Calculations on an Ag_Zn center in CePd2Zn3 in P6/mmm, No. 191 (1-in-18 replacement) with GGA-PBEsol yield an a of 5.225 angstrom, a lattice parameter c of 4.336 angstrom, a mean dopant-site bond length (CN = 8) of 2.686 angstrom and a relative change in volume per atom of 0.529 %.
With GGA-PBEsol, we obtain for the (110) surface of WCrFeAl in F-43m (8.3 Å film) an average nearest-neighbour interatomic distance of 2.459 angstrom, a slab thickness between the outermost nuclei of 6.548 angstrom and a shortest interatomic contact of 2.401 angstrom.